| crystal | space group | system | functional | remark | equilibrium Ea for Ru-vacancy-assisted diffusion from the ground-state site, Ru-rich [eV] | equilibrium Ea for Ru-vacancy-assisted diffusion from the ground-state site, Al-rich [eV] |
|---|---|---|---|---|---|---|
| RuAl | Pm-3m | Ir dissolved, chemical-potential range limited by precipitation of the pure elements or by vacancies forming spontaneously, without other compounds as competing phases | r²SCAN | this method missed its lab check | 4.26 | 2.84 |